DFT results

At the PBEsol level, rock-salt YAs (Fm-3m) shows a phonon-limited resistivity at 300 K of 20.9 μΩ cm.